Computed values

Q: What does r²SCAN give for a neutral Te antisite on the Cd site (Te_Cd) in Pb2CdSTe2 (space group P-3m1) (24-atom cell)?
A: The average outward breathing displacement of the defect's nearest neighbours is 0.089 Å and the max. displacement of host atoms is 0.090 Å.

Task: estimate the PBEsol result for a neutral V-on-Ta antisite in TaVO5 (space group Pmc21) (28-atom cell).
Answer: average outward breathing displacement of the defect's nearest neighbours -0.073 Å and max. displacement of host atoms 0.227 Å